{"compound": "HfNiSi2", "space_group": "Pmn21", "method": "DFT-PBEsol", "lattice parameter along the a axis [Å]": 3.837, "b lattice parameter [Å]": 5.615, "c-axis length [Å]": 5.120, "mass density [g/cm^3]": 8.831, "mean nearest-neighbour distance [Å]": 2.438, "minimum atomic pair distance r_min [Å]": 2.351}
{"compound": "GeBiSb3Te7", "space_group": "P3m1", "method": "rev-vdW-DF2", "lattice parameter along the a axis [Å]": 4.324, "c-axis length [Å]": 23.76}